Formula & Functional & Remark & Energy change of the surface reaction, each species adsorbed on its own [eV] \\
\hline
formation of Al(CH$_{3}$CH(CH$_{2}$)CH$_{3}$)(Cp)* and CH$_{3}$CH(CH$_{2}$)CH$_{3}$* from Al(CH$_{3}$CH(CH$_{2}$)CH$_{3}$)2(Cp)* on Al$_{3}$Sc(111) terminated by both Al and Sc atoms & RPBE//rev-vdW-DF2 & this method puts whole depositions too far uphill & -0.22 \\